Simulation summary

At the spin-polarised G0W0@r²SCAN+U (with r²SCAN+U's spin-orbit coupling added) level, SrNi4O8 (R-3m) (start: r²SCAN+U) shows an energy of the lowest empty d state above the CBM (G0W0 on r2SCAN+U, with SOC) of 0.00 eV.
According to spin-polarised G0W0@r²SCAN+U (with r²SCAN+U's spin-orbit coupling added), Y<sub>2</sub>MnFeO<sub>6</sub> (P2<sub>1</sub>/c) (start: r²SCAN+U) has an energy of the lowest empty d state above the CBM (G0W0 on r2SCAN+U, with SOC) of 0.00 eV.